Simulation summary

Y2Ni12P7 (space group P-6), substitutional sulfur on the phosphorus site (3-fold site), 1 in 14 by r2SCAN meta-GGA => substitutional energy 0.47 eV
AlB2-type NbB2 (space group P6/mmm), Ga substituting for Nb, 12.5% Ga by DFT-LDA => density of states within about 0.4 eV of the Fermi energy 0.387 states/eV per atom
Ta2CN (space group P-6m2) by HSE06 hybrid DFT => density of states within about 0.2 eV of the Fermi energy 0.392 states/eV per atom, average band velocity magnitude at E_F 5.537 10⁵ m/s
Sc6ZnTe2(10-10) surface (space group P-62m), 13.3 Å film by DFT (PBEsol) => density of states within about 0.2 eV of the Fermi energy 1.273 states/eV per atom
Y4HfRh5 (space group P4/mmm), (110) surface, 9.4 Å film by r2SCAN meta-GGA => specific surface energy 1.40 J/m2
SrIrSi (space group P4/nmm), (100) surface, 8.2 Å film by HSE06 hybrid DFT => computed band gap 0.00 eV
BaCuBi (space group I41md), (100) surface, 9.4 Å film by MACE-MPA-0 (machine-learned potential) => specific surface energy 0.59 J/m2
Ti3Co4Cu (space group R-3m), Fe substituting for Co (next to 6 Co, 3 Cu and 5 Ti), 1 in 16 by r2SCAN+rVV10 => density of states within about 0.4 eV of the Fermi energy 0.668 states/eV per atom
Sr2Pt4Ga3Sn (space group P-4m2), substitutional germanium on the tin site, 1 in 4 by HSE06 hybrid DFT => density of states within about 0.4 eV of the Fermi energy 0.396 states/eV per atom
Ta2Ru3Pd3 (space group Pmmm), substitutional zinc on the palladium site (next to 2 Pd, 6 Ru and 4 Ta), 1 in 12 by r2SCAN meta-GGA => density of states within about 0.4 eV of the Fermi energy 0.667 states/eV per atom
Mo5Pt4(110) surface (space group I4/mmm), 5.9 Å film by optPBE-vdW => density of states within about 0.2 eV of the Fermi energy 0.930 states/eV per atom
Pd2Bi(10-10) surface (space group P-62m), 20.0 Å film by HSE06 hybrid DFT => work function 4.41 eV
CoRuNi2Si2 (space group Pmn21) by DFT (PBEsol) => incompressibility 227 GPa
AcPtI, sheet by GAM => conduction band minimum below the vacuum level 4.10 eV
Ti2Ru4PtAl3(11-20) surface (space group R3m), 4.3 Å film by r2SCAN+SOC => density of states within about 0.2 eV of the Fermi energy 0.719 states/eV per atom
Ir2AuZn3 (space group P4/mmm) by DFT (PBEsol) => C33 277.7 GPa, C44 92.66 GPa, Hill-averaged Poisson ratio 0.347, longitudinal sound speed in the polycrystalline material 4.319 km/s, polycrystalline transverse sound velocity 2.093 km/s, Debye temperature derived from elastic moduli 290.8 K